compound	symmetry	functional	result	observed
Cd14SnSe16	Cm, #8	r2SCAN+rVV10	density 5.58 g/cm³; energy relative to competing phases 28 meV per atom; cohesive energy per atom 2.78 eV atom⁻¹	-
Cs2ZrTe3O12	P4332	DFT-r2SCAN	density 5.56 g/cm³; energy relative to competing phases 11 meV per atom; cohesive energy per atom 4.44 eV atom⁻¹	-
Ni3CdInS2	R-3m	r2SCANh	density 6.93 g/cm³; energy relative to competing phases 13 meV per atom	-
AcInTe	P4/nmm, #129	DFT-PBEsol	density 8.03 g/cm³; energy relative to competing phases 149 meV per atom; density of states at the Fermi energy 0.73 per eV per atom	-
NaSc5Ir4Ag2	I4/mmm, #139	DFT-r2SCAN	density 9.30 g/cm³; energy relative to competing phases 26 meV per atom; cohesive energy per atom 5.42 eV atom⁻¹; density of states at the Fermi energy 0.29 per eV per atom	-
NiSi	Pmmn, #59	DFT-r2SCAN	density 6.37 g/cm³; energy relative to competing phases 61 meV per atom; cohesive energy per atom 5.07 eV atom⁻¹; density of states at the Fermi energy 0.25 per eV per atom	NiSi (Pnma): density = 5.99 g/cm³
CsScHf3Se8	P-3m1	r2SCAN+rVV10	density 5.07 g/cm³; cohesive energy per atom 5.25 eV atom⁻¹	-
LiPd2Al	I4/mmm, #139	DFT-r2SCAN	density 7.65 g/cm³; cohesive energy per atom 4.15 eV atom⁻¹; density of states at the Fermi energy 0.265 per eV per atom	-